Simulation summary

| crystal | space group | case | method | remark | result |
|---|---|---|---|---|---|
| K2Zr(BO3)2 | R-3m | Ba on K's site, in the growth that favours it most | r²SCAN with HSE06 band edges | further charges may be stable | E$_{form}$ at the VBM (q = 0) 0.90 eV |
| amorphous Sb$_{21}$In$_7$Se$_{72}$ | - | - | r²SCAN+rVV10 | - | average atomic coordination 2.530 |
| La-Rh-Ir compound La$_5$RhIr$_2$ | Cmcm | - | r²SCAN | - | rhodium electric field gradient (EFG) asymmetry parameter 0.16; Ir-site V$_{zz}$ -8.10 ×10²¹ V/m²; iridium electric field gradient (EFG) asymmetry parameter 0.14; Ir quadrupolar coupling magnitude 160 MHz; highest nuclear quadrupole resonance frequency of iridium 80.2 MHz |
| Cr2Rh6Ir | C2/m | - | r²SCAN | - | mean spins by Hirshfeld partitioning (Cr) 2.65 μB |
| Ni-Pd-Pt compound Ni$_2$Pd$_2$Pt | Immm | - | r²SCAN+SOC | - | m$_{orb}$(Ni) for M ∥ c 0.050 μB; m$_{orb}$(Pd) for M ∥ c 0.034 μB; m$_{orb}$(Pt) for M ∥ c 0.118 μB; m$_{orb}$(Ni) for M ∥ a 0.054 μB; m$_{orb}$(Pd) for M ∥ a 0.018 μB; m$_{orb}$(Pt) for M ∥ a 0.145 μB |
| Ca-Au-Zn compound Ca$_{12}$AuZn$_6$ | Im-3 | - | r²SCAN | - | spin polarization at the Fermi level -18 % |
| Sb(0001) on KCl(110) (rock salt structure) | - | - | r²SCAN+rVV10 | - | interfacial distance 3.22 Å |
| schafarzikite-type zinc antimonite | - | neutral missing zinc atom, Zn-rich | r²SCAN | - | unrelaxed defect formation energy 7.07 eV |
| BiSbTe$_2$S | R3m | electron carriers | r²SCAN+SOC | The undoped crystal's own electrons and holes change the coefficient by 10 μV/K or more up to 10¹⁸ per cm³ at 300 K, up to 10¹⁹ at 600 K and up to 10¹⁹ at 900 K, and the second set's often at heavier doping and lower temperature too. Those values hang on the gap, and on giving electrons and holes the same relaxation time. r2SCAN usually makes a gap too narrow. HSE06 gives these bands a gap of 0.05 eV | maximum PF/τ at 600 K 11 ×10¹⁰ W/(m K² s) |
| La6CrO12 | R-3 | - | HSE06+SOC | The holes are so heavy that they may hop rather than move in bands, which the calculation assumes | carrier concentration n = p in the undoped material at 900 K 1.2e+16 cm^-3 |
| Cu$_2$ZnSiTeSe$_3$ | Cm | - | GW (G₀W₀@r²SCAN) | - | calculated min. direct gap 1.41 eV; calculated energy gap including spin-orbit interaction 1.37 eV; calculated smallest same-k valence-to-conduction gap with SOC 1.37 eV |
| NbVO$_4$ (niobium vanadium oxide) | I4$_1$/a | - | r²SCAN+SOC | - | MCA constant -0.032 MJ/m³; magnetocrystalline energy -0.012 meV per magnetic atom |
| Co-Ni-Rh compound Co$_4$Ni$_2$Rh$_3$ | C2/m | - | r²SCAN+SOC | - | Ni orbital magnetic moment (spin quantization axis along [4 0 −1]) 0.051 μB; local orbital moment on Ni with [0.24 0 1] as the spin quantisation axis 0.054 μB |
| Sr-Rh-Zn compound Sr$_8$RhZn$_2$ | C2/m | - | r²SCAN+rVV10 | - | N_4d(E$_F$) of Sr in states/(eV·Sr atom) 0.58; N_4d(E$_F$) of Rh in states/(eV·Rh atom) 0.10; N_3d(E$_F$) of Zn in states/(eV·Zn atom) 0.003 |
| Sr8Ir2In | C2/m | - | r²SCAN | - | Ir-site V$_{zz}$ 4.06 ×10²¹ V/m²; iridium electric field gradient (EFG) asymmetry parameter 0.70; Ir quadrupolar coupling magnitude 80.2 MHz; highest nuclear quadrupole resonance frequency of iridium 43.2 MHz |
| Fe-Pd-Pt compound FePd$_6$Pt$_2$ | P4$_2$/mnm | - | r²SCAN | - | Pt-site V$_{zz}$ -1.43 ×10²¹ V/m²; platinum electric field gradient (EFG) asymmetry parameter 0.24 |
| Ce$_2$H$_4$S | R-3m | - | HSE06 | - | calculated bandgap energy 2.68 eV |
| IrF$_5$ (iridium(V) fluoride) | C2/c | - | r²SCAN+rVV10 | - | Ir-site V$_{zz}$ -43.6 ×10²¹ V/m²; iridium electric field gradient (EFG) asymmetry parameter 0.38; Ir quadrupolar coupling magnitude 861 MHz; highest nuclear quadrupole resonance frequency of iridium 441 MHz |
| bct In(001) with a tetragonal NbAs(001) overlayer | - | - | r²SCAN+rVV10 | the work of separation and contact potential missed their lab checks | ideal work of separation 0.95 J/m²; ΔΦ (NbAs relative to In) 0.32 eV |
| Cs$_2$MnSe$_2$ (cesium manganese selenide) | Ibam | - | r²SCAN+SOC | - | m$_{orb}$(Mn) for M ∥ a 0.016 μB; Mn orbital moment for magnetization along the b axis 0.015 μB |
| SrMnHfN3 | P21/m | - | r²SCAN | - | critical temperature for antiferromagnetic order 126 K; T$_{MF}$ 993 K; magnon bandwidth W 119 meV |
| SnHgCu$_{2}$Te$_{2}$S$_{2}$ | #42 | - | r²SCAN+rVV10 | - | Cu RMS displacement per axis at 298 K 0.148 Å; Hg RMS displacement per axis at 298 K 0.169 Å; Sn RMS displacement per axis at 298 K 0.111 Å; Te RMS displacement per axis at 298 K 0.120 Å; S RMS displacement per axis at 298 K 0.118 Å |
| ordered Hg$_{0.5}$Cd$_{0.5}$S | Pna2$_1$ | - | r²SCAN+rVV10 | - | Hg RMS displacement per axis at 298 K 0.185 Å; Cd RMS displacement per axis at 298 K 0.148 Å; S RMS displacement per axis at 298 K 0.136 Å |
| Zr-Co-Al compound Zr$_2$Co$_3$Al | P6$_3$/mmc | - | r²SCAN+SOC | - | MCA constant 0.19 MJ/m³; magnetocrystalline energy 0.034 meV per magnetic atom |
| C$_{12}$H$_{20}$AuF$_6$N$_4$Sb | P-1 | 197Au Mössbauer spectrum | r²SCAN+rVV10 | - | Au Mössbauer ΔE$_Q$ -6.50 mm/s; Au-site V$_{zz}$ -60.6 ×10²¹ V/m²; gold electric field gradient (EFG) asymmetry parameter 0.26 |
| CuAuSe$_2$ (copper gold selenide) | C2/m | - | r²SCAN+rVV10 | - | Au-site V$_{zz}$ -41.3 ×10²¹ V/m²; gold electric field gradient (EFG) asymmetry parameter 0.03 |
| SbTe3O8 | Ia-3 | - | r²SCAN | - | Te 5p electron count per atom (filled states) 1.9; centroid of the occupied Te 5p PDOS (E$_{VBM}$ = 0) -6.42 eV; O 2p electron count per atom (filled states) 4.8; centroid of the occupied O 2p PDOS (E$_{VBM}$ = 0) -4.95 eV |
| LiBa$_2$ReN$_4$ (lithium barium rhenium nitride) | P2$_1$/m | antisite barium on the lithium sublattice | r²SCAN with HSE06 band edges | further charges may be stable | (+1/0) defect level above the top of the valence band 2.77 eV; (+1/0) defect level below the bottom of the conduction band 0.05 eV |
| K$_2$CeScS$_4$ (potassium cerium scandium sulfide) | P2/m | - | r²SCAN+rVV10 shifted to the HSE06 gap | - | n(589 nm, E ⊥ ab) 2.04; b-axis refractive index at 589 nm 2.20; a-axis refractive index at 589 nm 2.20 |
| La$_4$Ir$_6$O$_{19}$ (lanthanum iridium oxide) | I23 | - | r²SCAN | - | Ir quadrupolar coupling magnitude 533 MHz; highest nuclear quadrupole resonance frequency of iridium 269 MHz |
| Ti-Fe-Co compound Ti$_2$FeCo$_3$ | R-3m | - | r²SCAN | - | bulk modulus 164 GPa |
| ε-indium(II) selenide | - | hole transport | r²SCAN+SOC | The undoped crystal's own electrons and holes change the coefficient by 10 μV/K or more up to 10¹⁸ per cm³ at 900 K, and the second set's often at heavier doping and lower temperature too. Those values hang on the gap, and on giving electrons and holes the same relaxation time. r2SCAN usually makes a gap too narrow. HSE06 gives these bands a gap of 1.13 eV | maximum PF/τ at 900 K 22 ×10¹⁰ W/(m K² s) |